DFT results

BH adsorbed on Ru(101̄1) (0.93 nm² cell) was studied in rev-vdW-DF2 (remark: lies above a mixture of thinner and denser layers in rev-vdW-DF2), where its E_form per adsorbate (mean, 19.4 nm⁻², reference states BH₃(g), H₂(g)) equals -1.79 eV.
a cyclopentadienyl adlayer on Si-terminated NiSi₂(111) (1.54 nm² cell) was studied in r²SCAN+rVV10//rev-vdW-DF2 (remark: not checked against measurements; lies above a mixture of thinner and denser layers in rev-vdW-DF2), where its E_form per adsorbate (mean, 3.3 nm⁻², reference states CH₄(g), H₂(g)) equals 6.12 eV and its E_form per adsorbate (mean, 4.6 nm⁻², reference states CH₄(g), H₂(g)) equals 6.40 eV.
Ti adlayer on the Al-terminated Al₃Ti(110) surface (1.4 nm² cell) was studied in r²SCAN+rVV10//rev-vdW-DF2 (remark: not checked against measurements; lies above a mixture of thinner and denser layers in rev-vdW-DF2; may include the slab's own magnetism; the program warned about an electronic state), where its mean energy of formation per adsorbate from Ti(s) at 11.4 per nm² equals 0.26 eV.
Within optB88-vdW//rev-vdW-DF2, atomic chlorine adsorbed as a layer on Mo(110) (1.12 nm² cell) (remark: at best metastable in rev-vdW-DF2; a forced packing, past saturation) is found to have a mean energy of formation per adsorbate from Cl₂(g) at 14.3 per nm² of -1.68 eV.